Simulation summary

LaCl3(10-10), reaction La(dmae)* + 2 Cl* → La vacancy + LaCl2(dmae)(g) (dmae = 2-dimethylaminoethoxide) at a top La atom (originally bonded to 8 Cl), 1.96 nm² cell / rev-vdW-DF2//r²SCAN+rVV10 (remark: not checked against measurements) / desorption energy of the etch product: 4.40 eV